1. beta-silicon carbide, Zn_{C} center, +1 charge state with 3 unpaired e⁻: PBEsol (partly with r2SCAN force constants) + T-matrix (remark: not checked against measurements; the defect's scattering is probably a little low; a charged defect's resonance can depend on the cell's size; leaves out scattering by the defect's spin or reorientation; from a small supercell, whose images affect the defect strongly) lowest phonon resonance frequency (sharp or broad resonance) in the scattering phase shifts 3.8 THz